DFT results

Within r²SCAN, a neutral Co vacancy in ZrCoCu4 (F-43m) (24-atom cell, from the pure elements) is found to have a ΔE_f of 1.39 eV. Within PET-MAD-S 1.6 (machine-learned potential), the neutral Te vacancy (site 3 of 3) in ordered PbSe₀.₃₇₅Te₀.₆₂₅ (Pmm2, No. 25) (32-atom supercell, referenced to the pure elements) is found to have a ΔE_f of 2.56 eV. Within N12, the neutral N vacancy (site 5 of 8) in ordered In₀.₂₅Ga₀.₂₅Al₀.₅N (P3m1, No. 156) (48-atom supercell, referenced to the pure elements) (remark: doubtful: it includes the strain energy of another functional's geometry) is found to have a ΔE_f of 4.69 eV. A neutral Cu-on-Al antisite defect (site 1 of 5) in TiCuAl₅ (R3m, No. 160) (28-atom supercell, referenced to the pure elements) was studied in MS0 (remark: doubtful: it includes the strain energy of another functional's geometry), where its ΔE_f equals -0.16 eV. Within TM, the neutral As vacancy in ordered Ga₀.₂₅Al₀.₇₅As (I-42m, No. 121) (32-atom supercell, referenced to the pure elements) (remark: doubtful: it includes the strain energy of another functional's geometry) is found to have a ΔE_f of 3.93 eV. Within r²SCAN, the neutral vanadium vacancy (site 2 of 3) in V₃Rh₅ (Amm2, No. 38) (Rh-rich limit, 32-atom supercell) (remark: doubtful: the cells may be in different spin or electronic states, so their differences needn't come from the stated change) is found to have a ΔE_f of 0.65 eV. A neutral H interstitial defect in Nb₁₀Ge₇ (P-31m, No. 162) (Nb-rich limit, 34-atom supercell) was studied in LDA (remark: doubtful: it includes the strain energy of another functional's geometry), where its ΔE_f equals -0.65 eV. Within r2SCAN+D3(BJ)-ATM, the neutral Be vacancy in RbBe₄As₃ (P4/mmm, No. 123) (32-atom supercell, referenced to the pure elements) (remark: doubtful) is found to have a ΔE_f of 1.10 eV. The neutral P vacancy in NiSiP₂ (P-4m2, No. 115) (32-atom supercell, referenced to the pure elements) was studied in PET-OMat-S (machine-learned potential), where its ΔE_f equals 2.47 eV. Within r2SCAN+rVV10, the neutral Rb vacancy (site 1 of 2) in Rb₂Mo₃As₃ (P-6m2, No. 187) (32-atom supercell, referenced to the pure elements) (remark: doubtful: it includes the strain energy of another functional's geometry) is found to have a ΔE_f of 2.10 eV. A neutral Sn interstitial in Ca2SnSe4 (Cmmm) (28-atom cell, from the pure elements) was studied in GGA-PBEsol, where its ΔE_f equals -0.85 eV. A neutral Ta vacancy in TaZn2Ga4 (I4/mmm) (28-atom cell, from the pure elements) was studied in GGA-PBEsol (remark: doubtful), where its ΔE_f equals 0.91 eV. Within r2SCAN+rVV10, a neutral S vacancy (4-fold site) in Hf4AuS8 (I-4m2) (26-atom cell, from the pure elements) (remark: doubtful: it includes the strain energy of another functional's geometry) is found to have a ΔE_f of 1.96 eV. A neutral In vacancy (site 2 of 4) in In2AlPSb2 (P3m1) (48-atom cell, from the pure elements) was studied in r²SCAN, where its ΔE_f equals 2.79 eV. The neutral B vacancy in SrRh₂B₂N (I4/mmm, No. 139) (30-atom supercell, referenced to the pure elements) was studied in PET-OMAD-S (machine-learned potential), where its ΔE_f equals 4.11 eV. Within HSE, neutral interstitial P in Ag₈P (I4/mmm, No. 139) (Ag-rich limit, 27-atom supercell) (remark: doubtful: it includes the strain energy of another functional's geometry) is found to have a ΔE_f of -0.04 eV.